First-principles data

2H-WSe2 (P63/mmc) doped on the Se site to Cl/(Cl + Se) = 6.25% (2.0×10²¹ cm⁻³), bulk layered, fixed cell of the undoped crystal (r2SCAN+rVV10), periodic neutral dopants, 3m site | r2SCAN+rVV10 (remark: not checked against measurements) | mean bond distance between the chlorine atom and its first neighbours 2.532 Å | displacement of the Cl atom from its ideal lattice site 0.06 Å | mean undoped-host bond length at the substitution site 2.533 Å
Cl-doped γ-InSe (space group R3m), 3.12% Cl on the Se sublattice, 5.3×10²⁰ cm⁻³, bulk layered crystal, periodic array of neutral dopants, site beside 3 In (in its layer's upper half, along z), at the undoped r2SCAN+rVV10 lattice, site symmetry 3m | r2SCAN+rVV10 (remark: not checked against measurements) | mean bond distance between the chlorine atom and its first neighbours 2.716 Å | displacement of the Cl atom from its ideal lattice site 0.23 Å | mean undoped-host bond length at the substitution site 2.645 Å
ZnSe (space group F-43m) doped with 3.4×10²⁰ cm⁻³ Cl occupying 1.56% of the Se sublattice, r2SCAN cell size and shape kept as before doping, periodically spaced neutral dopants, local point group -43m | r2SCAN (remark: not checked against measurements) | mean bond distance between the chlorine atom and its first neighbours 2.611 Å | displacement of the Cl atom from its ideal lattice site 0.00 Å | mean undoped-host bond length at the substitution site 2.454 Å